compound	space group	functional	result
CsKNaH2F	I4mm, #107	r2SCAN	orientationally averaged electronic relative permittivity ε_r,∞ 2.436; direction-averaged n(0) 1.561; birefringence (n_e − n_o) 0.003
MoPt3Cu2	P4/mmm, #123	EAM (force field)	bulk modulus B 194 GPa